Compound; Symmetry; System; Method; Adsorption energy of whole NH3 in r2SCAN [eV]
GaCo₃Mn₂; Cmmm, orthorhombic; (010)-oriented surface; r²SCAN; -0.77